At the transition-state theory on optB88-vdW//r²SCAN+rVV10 level, the reaction O-H* + HfCpCl3 → O-Hf(C5H5)Cl2* + HCl (HfCpCl3 = trichloro(cyclopentadienyl)hafnium) at a full inhibitor layer of (dimethylamino)trimethylsilane (bound by SiMe3(NMe2) + H* → SiC3H9* + C2H7N; 2.8 per nm²), less one molecule per cell, on amorphous SiO2 with 4.1 OH per nm² (1.45 nm² cell, gas at 10 Pa) (remark: not checked against measurements; one patch of a glass that a learned potential made; the slab has a lower form; with estimated vibrations) shows a log10 of the net rate per site in s⁻¹ at 150 °C, ignoring competing reactions of 0.5, a log10 of the net rate per site in s⁻¹ at 250 °C, ignoring competing reactions of 0.1 and a log10 of the net rate per site in s⁻¹ at 350 °C, ignoring competing reactions of -0.2.
At the transition-state theory on HSE06-D3(BJ)//r²SCAN+rVV10 level, the reaction MoCl5 → MoCl4* + Cl* (opening one of the surface's Si-Si bonds) on H-capped silicon (100)-(2×1) surface, one H on each atom of the dimers (A = 1.18 nm², P = 10 Pa) (remark: r2SCAN+rVV10 missed its lab check on sticking probabilities; a lower path may exist; the product can fall back, so it assumes a further step that takes 1 s; with estimated vibrations) shows a log10 of the net rate per site in s⁻¹ at 150 °C, ignoring competing reactions of -1.9, a log10 of the net rate per site in s⁻¹ at 250 °C, ignoring competing reactions of -3.5, a log10 of the net rate per site in s⁻¹ at 350 °C, ignoring competing reactions of -5.1 and a log10 of the net rate per site in s⁻¹ at 450 °C, ignoring competing reactions of -6.3.
According to transition-state theory on rev-vdW-DF2//r²SCAN+rVV10, the reaction HfCl4 → HfCl3* + Cl* at a full inhibitor layer of 1,2,4-triazole (bound by triazole → C2H3N3*; 3.8 per nm²), less one molecule per cell, on bare ruthenium(0001) (A = 1.57 nm², P = 10 Pa) (remark: not checked against measurements; an unconfirmed saddle; the inhibitors move aside, over an unknown barrier; with estimated vibrations) has a log10 of the net rate per site in s⁻¹ at 150 °C, ignoring competing reactions of 4.0, a log10 of the net rate per site in s⁻¹ at 250 °C, ignoring competing reactions of 3.6 and a log10 of the net rate per site in s⁻¹ at 350 °C, ignoring competing reactions of 3.2.
According to transition-state theory on optB88-vdW//r²SCAN+rVV10, the reaction [C4H9S]* + Ru(tmm)(CO)3 → [C4H9S]Ru(tmm)(CO)2* + CO (Ru(tmm)(CO)3 = tricarbonyl(trimethylenemethane)ruthenium) at a full inhibitor layer of butanethiol (bound by BuSH → C4H9S* + ½ H2; 5.9 per nm²) on bare Mo(110) (1.54 nm² cell, gas at 10 Pa) (remark: not checked against measurements; from a constrained structure, not a true saddle; other bonds change too; the final products' energy is unknown; with estimated vibrations) has a log10 of the net rate per site in s⁻¹ at 150 °C, ignoring competing reactions of -43.4, a log10 of the net rate per site in s⁻¹ at 250 °C, ignoring competing reactions of -35.7 and a log10 of the net rate per site in s⁻¹ at 350 °C, ignoring competing reactions of -30.4.
At the transition-state theory on rev-vdW-DF2//r²SCAN+rVV10 level, the reaction Hf(OtBu)4 → Hf(OtBu)3* + OtBu* (Hf(OtBu)4 = tetrakis(tert-butoxo)hafnium) at a full inhibitor layer of acetylacetone (enol) (bound by Hacac → C5H7O2* + ½ H2; 2.7 per nm²) on bare W(110) (1.48 nm² cell, gas at 10 Pa) (remark: not checked against measurements; from a constrained structure, not a true saddle; the final products' energy is unknown; the inhibitors move aside, over an unknown barrier; with estimated vibrations) shows a log10 of the net rate per site in s⁻¹ at 150 °C, ignoring competing reactions of -57.0, a log10 of the net rate per site in s⁻¹ at 250 °C, ignoring competing reactions of -47.5 and a log10 of the net rate per site in s⁻¹ at 350 °C, ignoring competing reactions of -41.0.
According to transition-state theory on rev-vdW-DF2//r²SCAN+rVV10, the reaction N-H* + SiH(NMe2)3 → N-Si(NMe2)3* + H2 (SiH(NMe2)3 = tris(dimethylamino)silane) on amorphous Si3N4 film surface with NH2 and NH site densities of 4.3 and 4.3 nm⁻², respectively (A = 1.16 nm², P = 10 Pa) (remark: this method missed its lab check on sticking probabilities; its edge-sharing tetrahedra may be unusually reactive; one patch of a glass that a learned potential made; the adsorbed and transition states count from slightly different forms of the surface; the slab has a lower form; with estimated vibrations) has a log10 of the net rate per site in s⁻¹ at 150 °C, ignoring competing reactions of -15.6, a log10 of the net rate per site in s⁻¹ at 250 °C, ignoring competing reactions of -13.1, a log10 of the net rate per site in s⁻¹ at 350 °C, ignoring competing reactions of -11.4 and a log10 of the net rate per site in s⁻¹ at 450 °C, ignoring competing reactions of -10.2.
According to transition-state theory on optB88-vdW//r²SCAN+rVV10, the reaction Ta(NMe2)5 → Ta(NMe2)4* + NMe2* (with one of the surface's OH pulled off it and onto the Ta, so that the unit has no bond to the surface; Ta(NMe2)5 = pentakis(dimethylamido)tantalum) on non-crystalline HfO2 with 6.7 surface OH groups per square nanometer (A = 1.19 nm², P = 10 Pa) (remark: r2SCAN+rVV10 missed its lab check on sticking probabilities; a lower, reacted state exists; a product has no bond to the surface, and might desorb; crowded by its periodic images; one patch of a glass that a learned potential made; the product can fall back, so it assumes a further step that takes 1 s; with estimated vibrations) has a log10 of the net rate per site in s⁻¹ at 150 °C, ignoring competing reactions of -4.0, a log10 of the net rate per site in s⁻¹ at 250 °C, ignoring competing reactions of -6.1, a log10 of the net rate per site in s⁻¹ at 350 °C, ignoring competing reactions of -7.7 and a log10 of the net rate per site in s⁻¹ at 450 °C, ignoring competing reactions of -8.9.
At the transition-state theory on rev-vdW-DF2//r²SCAN+rVV10 level, the reaction Mo(NMe2)4 → Mo(NMe2)3* + NMe2* (with further changes of bonds; Mo(NMe2)4 = tetrakis(dimethylamido)molybdenum) on hydroxylated m-ZrO2(-111) with 4.5 bridging OH/nm² (A = 1.33 nm², P = 10 Pa) (remark: this method missed its lab check on sticking probabilities; a lower path may exist; includes a rearrangement of the surface; its electronic state is in doubt; other bonds change too; with estimated vibrations) shows a log10 of the net rate per site in s⁻¹ at 150 °C, ignoring competing reactions of -8.3, a log10 of the net rate per site in s⁻¹ at 250 °C, ignoring competing reactions of -7.9, a log10 of the net rate per site in s⁻¹ at 350 °C, ignoring competing reactions of -7.6 and a log10 of the net rate per site in s⁻¹ at 450 °C, ignoring competing reactions of -7.3.
At the transition-state theory on optB88-vdW//r²SCAN+rVV10 level, the reaction Hf(MeCp)2Me(OMe) → Hf(MeCp)2(OMe)* + Me* (Hf(MeCp)2Me(OMe) = methoxo(methyl)bis(methylcyclopentadienyl)hafnium) at a full inhibitor layer of pyridine (bound by pyridine → C5H4N* + ½ H2; 4.7 per nm²), less one molecule per cell, on bare copper(111) (A = 1.48 nm², P = 10 Pa) (remark: not checked against measurements; a product has no bond to the surface, and might desorb; no saddle was found; the product can fall back, so it assumes a further step that takes 1 s; the products lie above the transition state; with estimated vibrations) shows a log10 of the net rate per site in s⁻¹ at 150 °C, ignoring competing reactions of -19.4, a log10 of the net rate per site in s⁻¹ at 250 °C, ignoring competing reactions of -18.6 and a log10 of the net rate per site in s⁻¹ at 350 °C, ignoring competing reactions of -18.1.
According to transition-state theory on r²SCAN+rVV10, the reaction CoCp2 → Co(C5H5)* + C5H5* (CoCp2 = bis(cyclopentadienyl)cobalt) at a full inhibitor layer of bis(dimethylamino)dimethylsilane (bound by SiMe2(NMe2)2 → SiC6H17N2* + ½ H2; 0.7 per nm²) on bare Co(0001) (1.47 nm² cell, gas at 10 Pa) (remark: not checked against measurements; from a constrained structure, not a true saddle; the inhibitors move aside, over an unknown barrier; with estimated vibrations) has a log10 of the net rate per site in s⁻¹ at 150 °C, ignoring competing reactions of 0.7, a log10 of the net rate per site in s⁻¹ at 250 °C, ignoring competing reactions of 0.3 and a log10 of the net rate per site in s⁻¹ at 350 °C, ignoring competing reactions of 0.1.
At the transition-state theory on rev-vdW-DF2//r²SCAN+rVV10 level, the reaction [C4H12NSi]* + Ru(tmm)(CO)3 → [C4H12NSi]Ru(tmm)(CO)2* + CO (Ru(tmm)(CO)3 = tricarbonyl(trimethylenemethane)ruthenium) at a full inhibitor layer of bis(dimethylamino)dimethylsilane (bound by SiMe2(NMe2)2 + H* → SiC4H12N* + C2H7N; 3.1 per nm²), less one molecule per cell, on non-crystalline Ta2O5 with 4.7 surface OH groups per square nanometer (A = 1.27 nm², P = 10 Pa) (remark: not checked against measurements; an unconfirmed saddle; one patch of a glass that a learned potential made; the slab has a lower form; with estimated vibrations) shows a log10 of the net rate per site in s⁻¹ at 150 °C, ignoring competing reactions of -18.6, a log10 of the net rate per site in s⁻¹ at 250 °C, ignoring competing reactions of -15.2 and a log10 of the net rate per site in s⁻¹ at 350 °C, ignoring competing reactions of -12.8.
According to transition-state theory on r²SCAN+rVV10, the reaction C4H11OSi* + H* → C4H12OSi at a full inhibitor layer of butylsilane (bound by SiH3(nBu) + H* → SiC4H11* + H2; 2.7 per nm²) on non-crystalline Al2O3 with 7.2 surface OH groups per square nanometer (surface cell area 1.11 nm²) (remark: this method missed its lab check on layers' densities and losses; one patch of a glass that a learned potential made; the loss may only thin the layer; the reference surface relaxed to a lower form; the slab has a lower form) has a log10 of the net rate per site in s⁻¹ at 150 °C, ignoring competing reactions of -0.1, a log10 of the net rate per site in s⁻¹ at 250 °C, ignoring competing reactions of 3.6, a log10 of the net rate per site in s⁻¹ at 350 °C, ignoring competing reactions of 6.1 and a log10 of the net rate per site in s⁻¹ at 450 °C, ignoring competing reactions of 7.9.
At the transition-state theory on r²SCAN+rVV10 level, the reaction HfCl4 → HfCl3* + Cl* at a full inhibitor layer of butanethiol (bound by BuSH + OH* → C4H9S* + H2O; 5.6 per nm²) on Cu2O(100) with 5.6 bridging OH per nm² (a model of copper's native oxide) (1.43 nm² cell, gas at 10 Pa) (remark: not checked against measurements; from a constrained structure, not a true saddle; the final products' energy is unknown; with estimated vibrations) shows a log10 of the net rate per site in s⁻¹ at 150 °C, ignoring competing reactions of -39.3, a log10 of the net rate per site in s⁻¹ at 250 °C, ignoring competing reactions of -31.8 and a log10 of the net rate per site in s⁻¹ at 350 °C, ignoring competing reactions of -26.7.
At the transition-state theory on r²SCAN+rVV10 level, the reaction N-H* + GeH4 → N-GeH3* + H2 on amorphous Si2N2O with 1.7 NH2, 3.4 OH and 3.4 NH per nm² (1.18 nm² cell, gas at 10 Pa) (remark: this method missed its lab check on sticking probabilities; its edge-sharing tetrahedra may be unusually reactive; one patch of a glass that a learned potential made; the slab has a lower form; with estimated vibrations) shows a log10 of the net rate per site in s⁻¹ at 150 °C, ignoring competing reactions of -18.0, a log10 of the net rate per site in s⁻¹ at 250 °C, ignoring competing reactions of -14.4, a log10 of the net rate per site in s⁻¹ at 350 °C, ignoring competing reactions of -12.0 and a log10 of the net rate per site in s⁻¹ at 450 °C, ignoring competing reactions of -10.2.
According to transition-state theory on optB88-vdW//r²SCAN+rVV10, the reaction O-H* + Ru(EtCp)2 → O-Ru(EtCp)* + EtCpH (Ru(EtCp)2 = bis(ethylcyclopentadienyl)ruthenium) on non-crystalline TiO2 with 4.1 surface OH groups per square nanometer (A = 1.46 nm², P = 10 Pa) (remark: r2SCAN+rVV10 missed its lab check on sticking probabilities; one patch of a glass that a learned potential made) has a log10 of the net rate per site in s⁻¹ at 150 °C, ignoring competing reactions of -9.7, a log10 of the net rate per site in s⁻¹ at 250 °C, ignoring competing reactions of -5.4, a log10 of the net rate per site in s⁻¹ at 350 °C, ignoring competing reactions of -3.9 and a log10 of the net rate per site in s⁻¹ at 450 °C, ignoring competing reactions of -3.0.
At the transition-state theory on rev-vdW-DF2//r²SCAN+rVV10 level, the reaction Ru(C6H6)(chd) → C12H13Ru* + H* (by C-H scission; Ru(C6H6)(chd) = (benzene)(1,3-cyclohexadiene)ruthenium) on a-WO3 with 4.1 OH/nm² (W native oxide model) (A = 1.46 nm², P = 10 Pa) (remark: this method missed its lab check on sticking probabilities; a lower path may exist; one patch of a glass that a learned potential made; the product can fall back, so it assumes a further step that takes 1 s; with estimated vibrations) shows a log10 of the net rate per site in s⁻¹ at 150 °C, ignoring competing reactions of -18.8, a log10 of the net rate per site in s⁻¹ at 250 °C, ignoring competing reactions of -18.2, a log10 of the net rate per site in s⁻¹ at 350 °C, ignoring competing reactions of -17.8 and a log10 of the net rate per site in s⁻¹ at 450 °C, ignoring competing reactions of -17.4.
According to transition-state theory on HSE06-D3(BJ)//r²SCAN+rVV10, the reaction Cl* + SiH4 → H* + SiH3Cl on Si0.5Ge0.5(100)-(2×1) slab with one Cl adsorbed on each atom of the surface dimers (A = 1.22 nm², P = 10 Pa) (remark: r2SCAN+rVV10 missed its lab check on sticking probabilities; one random arrangement of the alloy) has a log10 of the net rate per site in s⁻¹ at 150 °C, ignoring competing reactions of -11.9, a log10 of the net rate per site in s⁻¹ at 250 °C, ignoring competing reactions of -9.3, a log10 of the net rate per site in s⁻¹ at 350 °C, ignoring competing reactions of -7.5 and a log10 of the net rate per site in s⁻¹ at 450 °C, ignoring competing reactions of -6.1.